Simulation summary

DFT-PBEsol predicts that YPdPb [P-62m] has a mean linear thermal expansion at 300 K in the full quasi-harmonic approximation by PBEsol of 14.7 10⁻⁶/K and a share of the other modes' expansion at 300 K that stiffening modes cancel, by PBEsol of 0.0 %.

DFT-PBEsol gives Ca2Zn2HfN4 [R-3m] a mean linear thermal expansion at 300 K in the full quasi-harmonic approximation by PBEsol of 13.4 10⁻⁶/K and a share of the other modes' expansion at 300 K that stiffening modes cancel, by PBEsol of 0.0 %.

PBEsol, fully quasi-harmonic gives Ag3F2 [C2/m] a mean linear thermal expansion at 300 K in the full quasi-harmonic approximation by PBEsol of 18.0 10⁻⁶/K.

PBEsol, fully quasi-harmonic gives Rh4Pt2Al7 [R-3m] a mean linear thermal expansion at 300 K in the full quasi-harmonic approximation by PBEsol of 9.5 10⁻⁶/K.

PBEsol, fully quasi-harmonic gives BaIn2O4 [P21/m] a mean linear thermal expansion at 300 K in the full quasi-harmonic approximation by PBEsol of 9.7 10⁻⁶/K.

DFT-PBEsol gives LiLuO2 [Pnma] a mean linear thermal expansion at 300 K in the full quasi-harmonic approximation by PBEsol of 10.1 10⁻⁶/K and a share of the other modes' expansion at 300 K that stiffening modes cancel, by PBEsol of 0.0 %.

PBEsol, fully quasi-harmonic predicts that La8Ni4Al4I3 [P-6m2] has a mean linear thermal expansion at 300 K in the full quasi-harmonic approximation by PBEsol of 14.0 10⁻⁶/K.

PBEsol, fully quasi-harmonic gives Li5CuS3 [P3m1] a mean linear thermal expansion at 300 K in the full quasi-harmonic approximation by PBEsol of 27.9 10⁻⁶/K.